With r²SCAN+rVV10, we obtain for SbTeBr (space group P3m1) a calculated density of 5.50 g/cc, an E$_{hull}$ (compound itself excluded from the hull) of -26 meV/atom and an atomisation energy per atom of 2.65 eV atom⁻¹.
With r2SCAN, we obtain for AlMn$_{5}$ (space group P$\bar{3}$m1) a calculated density of 5.77 g/cc, an E$_{hull}$ (compound itself excluded from the hull) of 7 meV/atom, an atomisation energy per atom of 3.41 eV atom⁻¹ and a density of states at the Fermi level of 0.61 per eV per atom.
With HSE06, we obtain for MoHfSb$_{4}$ (space group Cm) a calculated density of 9.30 g/cc and an E$_{hull}$ (compound itself excluded from the hull) of -4 meV/atom.
Calculations on CeGa2H2 (space group P-3m1) with r2SCAN yield a calculated density of 6.64 g/cc, an E$_{hull}$ (compound itself excluded from the hull) of -17 meV/atom, an atomisation energy per atom of 3.40 eV atom⁻¹ and a density of states at the Fermi level of 0.21 per eV per atom.
With r2SCAN, we obtain for Ti2Zn2In (space group I4/mmm) a calculated density of 6.82 g/cc, an E$_{hull}$ (compound itself excluded from the hull) of 41 meV/atom, an atomisation energy per atom of 3.18 eV atom⁻¹ and a density of states at the Fermi level of 0.24 per eV per atom.
Calculations on RhNi$_{2}$Ti (space group P4/mmm) with r2SCAN yield a calculated density of 9.03 g/cc, an E$_{hull}$ (compound itself excluded from the hull) of -13 meV/atom, an atomisation energy per atom of 5.41 eV atom⁻¹ and a density of states at the Fermi level of 0.46 per eV per atom.
With r²SCAN+rVV10, we obtain for SnI$_{2}$Cl$_{2}$ (space group C2/c) a calculated density of 3.87 g/cc, an E$_{hull}$ (compound itself excluded from the hull) of 8 meV/atom and an atomisation energy per atom of 2.58 eV atom⁻¹.
With r2SCAN, we obtain for CoNi3Si4 (space group Pm) a calculated density of 6.11 g/cc, an E$_{hull}$ (compound itself excluded from the hull) of 8 meV/atom, an atomisation energy per atom of 5.14 eV atom⁻¹ and a density of states at the Fermi level of 0.25 per eV per atom.
With PBEsol, we obtain for CaCoNiSi2 (space group I-4m2) a calculated density of 4.85 g/cc, an E$_{hull}$ (compound itself excluded from the hull) of 19 meV/atom and a density of states at the Fermi level of 0.76 per eV per atom.
Calculations on ZnCa$_{2}$Si (space group P2$_{1}$/m) with r2SCAN yield a calculated density of 2.92 g/cc, an E$_{hull}$ (compound itself excluded from the hull) of 27 meV/atom, an atomisation energy per atom of 3.03 eV atom⁻¹ and a density of states at the Fermi level of 0.12 per eV per atom.
With r2SCAN, we obtain for Pt$_{8}$LaCaB$_{2}$ (space group P6/mmm) a calculated density of 14.87 g/cc, an E$_{hull}$ (compound itself excluded from the hull) of -25 meV/atom, an atomisation energy per atom of 6.17 eV atom⁻¹ and a density of states at the Fermi level of 0.30 per eV per atom.
With r2SCAN, we obtain for MoVHf (space group Imma) a calculated density of 10.62 g/cc, an E$_{hull}$ (compound itself excluded from the hull) of -15 meV/atom, an atomisation energy per atom of 5.70 eV atom⁻¹ and a density of states at the Fermi level of 1.11 per eV per atom.
Calculations on V$_{2}$SiO$_{5}$ (space group Fddd) with r²SCAN+U yield a calculated density of 3.88 g/cc and an E$_{hull}$ (compound itself excluded from the hull) of -11 meV/atom.
Calculations on Pb$_{3}$CdZr$_{5}$ (space group P6$_{3}$/mcm) with r2SCAN yield a calculated density of 9.66 g/cc, an E$_{hull}$ (compound itself excluded from the hull) of -10 meV/atom, an atomisation energy per atom of 4.57 eV atom⁻¹ and a density of states at the Fermi level of 0.66 per eV per atom.
Calculations on MnCd$_{3}$Te$_{4}$ (space group Pmm2) with r2SCAN yield a calculated density of 5.45 g/cc, an E$_{hull}$ (compound itself excluded from the hull) of 7 meV/atom and an atomisation energy per atom of 2.51 eV atom⁻¹.
Calculations on Heusler AlHfCo$_{2}$ with r2SCAN yield a calculated density of 9.80 g/cc, an E$_{hull}$ (compound itself excluded from the hull) of -79 meV/atom, an atomisation energy per atom of 5.41 eV atom⁻¹ and a density of states at the Fermi level of 0.23 per eV per atom.
Calculations on fcc cobalt with r²SCAN+rVV10 yield a calculated density of 9.12 g/cc, an E$_{hull}$ (compound itself excluded from the hull) of 5 meV/atom, an atomisation energy per atom of 4.99 eV atom⁻¹ and a density of states at the Fermi level of 0.62 per eV per atom. As measured, Co (Fm-3m) has a density of 8.8 g/cm³ (fcc, 298 K) and a cohesive energy of 440 kJ/mol (fcc, heat of atomization at 298 K).
Calculations on cesium calcium phosphate (CsCaPO$_{4}$) (space group P2$_{1}$/m) with r2SCAN yield a calculated density of 3.70 g/cc, an E$_{hull}$ (compound itself excluded from the hull) of -4 meV/atom and an atomisation energy per atom of 5.35 eV atom⁻¹.
Calculations on calcite-type aluminum orthoborate (space group R$\bar{3}$c) with r2SCAN yield a calculated density of 3.61 g/cc, an E$_{hull}$ (compound itself excluded from the hull) of 2 meV/atom and an atomisation energy per atom of 6.60 eV atom⁻¹.
Calculations on double perovskite OsInSr$_{2}$O$_{6}$ with r2SCAN yield a calculated density of 7.29 g/cc, an E$_{hull}$ (compound itself excluded from the hull) of -38 meV/atom and an atomisation energy per atom of 5.35 eV atom⁻¹.
With r2SCAN, we obtain for BaTl$_{2}$O$_{2}$ (space group R$\bar{3}$m) a calculated density of 8.32 g/cc, an E$_{hull}$ (compound itself excluded from the hull) of 17 meV/atom and an atomisation energy per atom of 3.89 eV atom⁻¹.
With r2SCAN, we obtain for Al$_{3}$CuAs$_{2}$Se$_{2}$ (space group P$\bar{4}$m2) a calculated density of 4.22 g/cc, an E$_{hull}$ (compound itself excluded from the hull) of 10 meV/atom and an atomisation energy per atom of 3.86 eV atom⁻¹.
With r2SCAN, we obtain for AlAg$_{6}$F$_{12}$ (space group R$\bar{3}$) a calculated density of 5.69 g/cc, an E$_{hull}$ (compound itself excluded from the hull) of 9 meV/atom, an atomisation energy per atom of 3.45 eV atom⁻¹ and a density of states at the Fermi level of 0.21 per eV per atom.
Calculations on Rh$_{8}$Y$_{3}$Ca (space group R3m) with r2SCAN yield a calculated density of 8.90 g/cc, an E$_{hull}$ (compound itself excluded from the hull) of -4 meV/atom, an atomisation energy per atom of 5.54 eV atom⁻¹ and a density of states at the Fermi level of 0.53 per eV per atom.
Calculations on GaCoMn (space group P$\bar{3}$m1) with r2SCAN yield a calculated density of 7.99 g/cc, an E$_{hull}$ (compound itself excluded from the hull) of 24 meV/atom, an atomisation energy per atom of 3.83 eV atom⁻¹ and a density of states at the Fermi level of 0.51 per eV per atom.
Calculations on ZnBa$_{3}$Si$_{3}$ (space group Imm2) with r2SCAN yield a calculated density of 4.49 g/cc, an E$_{hull}$ (compound itself excluded from the hull) of 12 meV/atom, an atomisation energy per atom of 3.57 eV atom⁻¹ and a density of states at the Fermi level of 0.21 per eV per atom.
Calculations on IrNi$_{5}$ (space group C2/m) with r2SCAN yield a calculated density of 11.90 g/cc, an E$_{hull}$ (compound itself excluded from the hull) of 15 meV/atom, an atomisation energy per atom of 5.06 eV atom⁻¹ and a density of states at the Fermi level of 1.11 per eV per atom.
With r2SCAN, we obtain for FeB-type hafnium monosilicide (space group Pnma) a calculated density of 10.13 g/cc, an E$_{hull}$ (compound itself excluded from the hull) of -84 meV/atom, an atomisation energy per atom of 6.37 eV atom⁻¹ and a density of states at the Fermi level of 0.19 per eV per atom. As measured, it has a density of 10.27 g/cm³ (FeB type).
With r²SCAN+rVV10, we obtain for Ti5In2Sb (space group I4/mmm) a calculated density of 6.77 g/cc, an E$_{hull}$ (compound itself excluded from the hull) of 6 meV/atom, an atomisation energy per atom of 4.45 eV atom⁻¹ and a density of states at the Fermi level of 0.79 per eV per atom.
Calculations on cubic potassium aluminate with r2SCAN yield a calculated density of 2.56 g/cc, an E$_{hull}$ (compound itself excluded from the hull) of 80 meV/atom and an atomisation energy per atom of 5.26 eV atom⁻¹.
Calculations on MnCo4Ga5 (space group P4/mmm) with r2SCAN yield a calculated density of 8.79 g/cc, an E$_{hull}$ (compound itself excluded from the hull) of 33 meV/atom, an atomisation energy per atom of 3.81 eV atom⁻¹ and a density of states at the Fermi level of 0.36 per eV per atom.
With r2SCAN, we obtain for CaNaCl$_{3}$ (space group R$\bar{3}$) a calculated density of 2.12 g/cc, an E$_{hull}$ (compound itself excluded from the hull) of 3 meV/atom and an atomisation energy per atom of 3.89 eV atom⁻¹.